DFT results

Q: What does r2SCAN+rVV10 give for a gain peak (mostly the Ge-H stretch of GeH3 bonded to Si; the lower in wavenumber of 2 such) in the infrared difference spectrum (after less before, reacting groups only, field normal to the surface, 20 cm-1 line width) of the step GeH4(g) → GeH3* + H* (at the two atoms of one dimer (bare Si and bare Sn)) on clean Si(001)-2×1 (2.4 nm² cell) (remark: not checked against measurements; the product may have lower forms)?
A: The IR intensity gain per cell, expressed as a single line of equal peak height is 7.3 km/mol.

Task: estimate the r2SCAN+rVV10 result for a gain peak (mostly the antisymmetric C-H stretch of CH3 bonded to O) in the infrared difference spectrum (after less before, reacting groups only, field normal to the surface, 20 cm-1 line width) of the step O-H* + Hf(MeCp)2Me(OMe) → O-Hf(MeCp)Me(OMe)* + MeCpH on α-cristobalite SiO2(101) with 4.9 single silanols per nm² (1.6 nm² cell) (remark: not checked against measurements; the product may have lower forms).
Answer: IR intensity gain per cell, expressed as a single line of equal peak height 22 km/mol